Computed values

Calculations on TiCuAl6 (P4/mmm, No. 123) with GGA-PBEsol yield a heat of formation of -0.18 eV/atom. With DFT-LDA, we obtain for TiAs2O6Br2 (P-3, No. 147) (remark: doubtful: it includes the strain energy of another functional's geometry) a heat of formation of -1.64 eV/atom. Calculations on Ni2AgSn2 (P3m1) with SCAN+rVV10 (remark: doubtful: it includes the strain energy of another functional's geometry) yield a heat of formation of -0.13 eV/atom. Calculations on Nb2OsNiSn2 (I-42d) with r2SCAN+rVV10 yield a heat of formation of -0.31 eV/atom.